Computed values

Compound; Case; Method; Remark; log10 of an upper bound on the summed rates of all one-step unimolecular decomposition channels in s⁻¹ at 100 °C; log10 of an upper bound on the summed rates of all one-step unimolecular decomposition channels in s⁻¹ at 200 °C; log10 of an upper bound on the summed rates of all one-step unimolecular decomposition channels in s⁻¹ at 300 °C; log10 of an upper bound on the summed rates of all one-step unimolecular decomposition channels in s⁻¹ at 400 °C
gaseous MoO2; 10 Pa mixed with 100 Pa of N2; unimolecular rate theory on ωB97M-V//PBE0-D3(BJ); this method missed its lab check on main-group rates; -75.3; -57.3; -45.7; -37.5